First-principles data

hexagonal CePd2Zn3 (space group P6/mmm), Ag dopant on a Zn site, substitution level 1/18 by r2SCAN => density of states within about 0.4 eV of the Fermi energy 0.743 states/eV per atom, spin polarization around the Fermi energy 30.79 %, total magnetic moment per cell 7.964 Bohr magnetons, largest on-site spin moment 0.978 Bohr magnetons
Sr$_2$NiCu$_3$Si$_2$ (space group P3m1), neutral interstitial B (B$_{i}$), 32-atom host supercell by PBEsol => density of states within about 0.4 eV of the Fermi energy 0.402 states/eV per atom
D024 TiPt$_3$, substitutional Na impurity at the Ti site (NaTi) (site 2 of 2), 1 out of 8 by r2SCAN => density of states within about 0.4 eV of the Fermi energy 0.475 states/eV per atom
Y$_8$NSe$_3$S$_3$ (space group R$\bar{3}$m), neutral interstitial Y (Y$_{i}$), 30-atom host supercell by LDA => density of states within about 0.4 eV of the Fermi energy 0.452 states/eV per atom
La$_2$AsTe (space group R3m), substitutional I impurity at the Te site (ITe), 1 out of 13 by optB88-vdW => density of states within about 0.4 eV of the Fermi energy 0.539 states/eV per atom
NiCuSn$_6$ (space group R$\bar{3}$), substitutional Pd impurity at the Ni site (PdNi), 1 out of 4 by r2SCAN+SOC => density of states within about 0.4 eV of the Fermi energy 0.419 states/eV per atom
Ti$_4$O$_5$ (space group I4/m) by rMS-RPBEl => density of states within about 0.4 eV of the Fermi energy 0.477 states/eV per atom
Zr2Pt3PdSi4 (space group P-4m2), neutral Si vacancy (site 2 of 3), 40-atom cell by PBEsol => density of states within about 0.4 eV of the Fermi energy 0.472 states/eV per atom
BaNb$_4$O$_6$ (space group P4/mmm) by r2SCAN+D3(BJ) => density of states within about 0.4 eV of the Fermi energy 0.230 states/eV per atom
La$_2$PdCu$_3$Sn$_4$ (space group C222), substitutional Sb impurity at the Sn site (SbSn) (site 2 of 3), 1 out of 12 by HISS => density of states within about 0.4 eV of the Fermi energy 0.329 states/eV per atom
Ta$_2$NbWC$_2$ (space group P3m1), neutral interstitial W (W$_{i}$), 24-atom host supercell by HISS => density of states within about 0.4 eV of the Fermi energy 0.318 states/eV per atom
NaBa2Ta3O9 (space group P-3m1), neutral Ta interstitial, 30-atom cell by HSE06 => density of states within about 0.4 eV of the Fermi energy 0.180 states/eV per atom
Co$_2$ZrSi$_2$ (space group I4/mmm), substitutional Mo impurity at the Co site (MoCo), 1 out of 10 by BLYP => density of states within about 0.4 eV of the Fermi energy 0.660 states/eV per atom
LaZnC (space group C2/m), substitutional Mg impurity at the Zn site (MgZn), 1 out of 8 by PBEsol => density of states within about 0.4 eV of the Fermi energy 0.682 states/eV per atom
Cr$_3$FeCo$_8$ (space group Cm) by r2SCAN (remark: doubtful: a missing or small moment may come from starting with too little spin, or none) => density of states within about 0.4 eV of the Fermi energy 1.181 states/eV per atom
Ba$_2$Ru$_7$O$_{18}$ (space group P$\bar{1}$), substitutional S impurity at the O site (SO) (site 8 of 9), 1 out of 18 by mTASK (remark: doubtful) => density of states within about 0.4 eV of the Fermi energy 0.291 states/eV per atom, spin polarization around the Fermi energy -19.03 %, total magnetic moment per cell 2.392 Bohr magnetons, largest on-site spin moment 1.829 Bohr magnetons
B2 UAs, neutral U vacancy defect (VU), 32-atom host supercell by r2SCAN => density of states within about 0.4 eV of the Fermi energy 0.800 states/eV per atom, spin polarization around the Fermi energy 85.97 %, total magnetic moment per cell 41.66 Bohr magnetons, largest on-site spin moment 2.505 Bohr magnetons
Co$_3$Ni$_2$Cu$_3$ (space group R3m), substitutional Fe impurity at the Co site (FeCo) (next to 9 Co and 3 Ni), 8.33% Fe-doped by r2SCAN => density of states within about 0.4 eV of the Fermi energy 0.778 states/eV per atom, spin polarization around the Fermi energy -58.86 %, total magnetic moment per cell 26.89 Bohr magnetons, largest on-site spin moment 2.988 Bohr magnetons
Ti2N2S (space group P63/mmc) by LDA => density of states within about 0.4 eV of the Fermi energy 0.063 states/eV per atom
AgSn$_2$ (space group I4/mmm), substitutional Pb impurity at the Sn site (PbSn), 1 out of 18 by BEEF-vdW => density of states within about 0.4 eV of the Fermi energy 0.395 states/eV per atom
ZrTi$_2$Fe$_3$ (space group P4/mmm), neutral Ti vacancy defect (VTi), 54-atom host supercell by PBEsol (remark: doubtful) => density of states within about 0.4 eV of the Fermi energy 0.585 states/eV per atom
MgMnIn$_4$S$_8$ (space group R3m) by PBEsol (remark: not the ground state) => density of states within about 0.4 eV of the Fermi energy 0.120 states/eV per atom, spin polarization around the Fermi energy 72.22 %, largest on-site spin moment 4.234 Bohr magnetons
AgAl (space group Pmmn) by WC => density of states within about 0.4 eV of the Fermi energy 0.251 states/eV per atom
Ga$_2$S$_2$Te, atomically thin sheet by HSE12s => density of states within about 0.4 eV of the Fermi energy 0.207 states/eV per atom